1. alpha-aluminum oxide, Pd_Al defect, q = -3: r2SCAN (remark: such values missed their lab check, which had only other elements) Al 2p XPS binding energy shift from the pristine host (initial-state approximation, one atom 2.8 Å away from the defect center) -0.71 eV, initial-state Al 2p BE shift vs. the perfect crystal (avg. of 3 atoms, 2.9 Å from defect center) -1.12 eV, initial-state Al 2p BE shift vs. the perfect crystal (avg. of 2 atoms, 3.0 Å from defect center) -1.34 eV, Al 2p XPS binding energy shift from the pristine host (initial-state approximation, one atom 3.3 Å away from the defect center) -1.63 eV